DFT results

## InGa2Sb3 (100) [I-4m2], 8.9-Å-thick slab
HSE results
ionization potential: 4.9 eV

## Bi2Te2Se [R-3m], 2D slab, layer count 3
HSE06@PBE results
ionization potential: 5.1 eV